First-principles data

r2SCAN + T-matrix and Boltzmann transport gives a La substitutional on Al in α-Al2O3 (R-3c, no. 167) (1 x 10^20 uncharged defects per cm³, lanthanum relaxed away from the ideal site) (remark: this method missed its lab check; may not be converged in the phonon mesh) an in-plane (⊥ c) lattice thermal conductivity at 300 K of 25.9 W/m-K and a lattice contribution to the thermal conductivity in the c direction at 300 K of 26.9 W/m-K.
transition-state theory on rev-vdW-DF2//r2SCAN+rVV10 gives the reaction Mo(C6H6)2 → C12H11Mo* + H* (by C-H scission) at a full inhibitor layer of aniline (bound by aniline → C6H6N* + ½ H2; 2.0 per nm²), less one molecule per cell, on bare W(110) (1.48 nm² cell, gas at 10 Pa) (remark: not checked against measurements; an unconfirmed saddle; with estimated vibrations) an Arrhenius activation energy at 250 °C, relative to the adsorbed state of 0.08 eV, a log10 of the rate constant from the adsorbed state in s⁻¹ at 250 °C of 12.4 and a log k_b (base 10, backward reaction, s⁻¹) at 250 °C of 4.4.
ωB97M-V/SMD//B3LYP-D4 gives the aqueous cleavage of the Ge-H bond of Ge(SiH3)2F-H (a cluster model of SiGe) by OH⁻ (3 further explicit waters, etchant at 1 mol/L, associative path) (remark: this method missed its lab check; the change with temperature is unreliable; ωB97M-V's barriers for Ge and SiGe are far above those from measured etch rates) a maximum Gibbs energy rise from the reactants or any minimum to a later transition state at 80 °C of 104.5 kJ mol⁻¹ and a log10 of the pseudo-first-order Eyring rate constant per bond in s⁻¹ at 80 °C and 1 mol/L etchant of -2.6.
r2SCAN+rVV10 gives a free-standing (211) film of 2 cation layers cut from antipolar orthorhombic (Pbca) HfO2 (indexed on a 10.0 × 5.2 × 5.0 Å cell, bare) (remark: not checked against measurements) a mean cation–O bond length for 2-coordinate O at the surface of 1.99 Å, an average Bader charge of 2-fold coordinated surface O of -1.26 e, a mean cation–O bond length for 3-coordinate O at the surface of 2.15 Å, an average Bader charge of 3-fold coordinated surface O of -1.33 e, a mean cation–O bond length for 4-coordinate O at the surface of 2.18 Å and an average Bader charge of 4-fold coordinated surface O of -1.33 e.
scalar-relativistic MP2 gives a pair of neutral B and S atoms in vacuum (most stable electronic state found, E = 0 for the dissociated atoms) (remark: not checked against measurements) an interaction potential at an internuclear distance of 0.07 Å of 10364.0 eV, an interaction potential at an internuclear distance of 0.1 Å of 6154.5 eV, an interaction potential at an internuclear distance of 0.125 Å of 4331.2 eV, an interaction potential at an internuclear distance of 0.15 Å of 3209.5 eV, an interaction potential at an internuclear distance of 0.2 Å of 1958.6 eV and an interaction potential at an internuclear distance of 0.25 Å of 1292.6 eV.
r2SCAN-D4//PBE0-D3(BJ) predicts that the gas-phase reaction Sb(OMe)3 + NH3 → Sb(NH2)(OMe)2 + MeOH (remark: not checked against measurements; the barrier from the reactants' complex may be much higher) has a single-step enthalpy of the transition state relative to separated reactants at 298 K of 35.8 kJ mol⁻¹.
r2SCAN+rVV10//rev-vdW-DF2 gives Si2H6* dissociation into SiH3SiH2* and H* on the Si-terminated (112) surface of tetragonal MoSi2 with 12.1 preadsorbed O atoms per nm² (in-plane cell area 1.24 nm²) (remark: not checked against measurements; the surface itself rearranges; the layer has a lower arrangement that the search missed; may include a further rebuilding of the surface) a reaction energy for separately adsorbed reactants and products of -0.40 eV.
LAK ΔSCF on r2SCAN geometries gives an O atom (of a hydroxyl; neighbours Ga at 1.86 Å (which has 5 O), Zn at 2.17 Å (4 O), Zn at 2.28 Å (4 O); H at 0.993 Å; 0.99 Å from the defect) at interstitial H (charge -1; as a hydroxyl; nearest metals Ga at 2.4 Å, Zn at 2.5 Å, Zn at 2.5 Å, Zn at 2.6 Å and Zn at 3.0 Å) in amorphous gallium-zinc oxide (1:2 Ga:Zn) (remark: a learned potential made the glass; it may ionize in a larger cell; metals trap two of the electrons, and in HSE06 such forms are almost never as stable as charge +1; without the cell's charged background, about 0.2 eV higher per unit of positive charge) a ΔBE(O 1s) relative to the O mean in the defect-free film of 0.38 eV.
B2GP-PLYP-D3(BJ)//ωB97X-D3(BJ) predicts that electron-impact polar dissociation of SbBr gas to Br⁻ + Sb⁺ (remark: not checked against measurements; an atom's spin-orbit lowering may be too small) has a thermodynamic threshold energy at 0 K of 7.99 eV.
r2SCAN+rVV10 gives wurtzite AlN with Gd on 16.7% of the cation sites ((0001) film at -3% biaxial strain, one quasi-random Al40Gd8N48 cell, single domain) (remark: this method missed its lab check) an effective d33 of a film clamped by its substrate, along the film normal of 2.79 pm/V.
PBEsol on rescaled r2SCAN geometries predicts that the substitutional W-S pair (both on Cu sites) in Cu (Fm-3m, no. 225) (supercell of 108 sites, pair distance 4.55 Å, ideal sites 4.37 Å apart, 2 shared host neighbours) (remark: the same calculation in r2SCAN missed its lab check on indium's pairs in Cu and Ag; the interaction reaches far, so further shells and periodic images may matter) has a binding energy (positive for attraction) of 0.088 eV.
B2GP-PLYP-D3(BJ)//ωB97X-D3(BJ) gives gaseous Mn(EtCp)2 (name: bis(ethylcyclopentadienyl)manganese) (remark: this method's mean absolute error is over its lab check's limit; a ground state's spin is unsure) an adiabatic IE of 5.51 eV.